formula & case & method & result \\
\hline
single Cl$_2$ molecule on free-standing 1L h-BN with a triangular N-centred four-atom vacancy whose 6 edge atoms are replaced by O & in its physisorption well & HSE06-D3(BJ) on r2SCAN+rVV10 geometries & calculated gap between the filled and empty levels at Γ (in a periodic sheet of 68 atoms) 4.10 eV \\
one N2 molecule on free-standing pristine monolayer 1H-MoS2 & in its physisorption well & HSE06-D3(BJ) on r2SCAN+rVV10 geometries & calculated gap between the filled and empty levels at Γ (in a periodic sheet of 81 atoms) 2.17 eV \\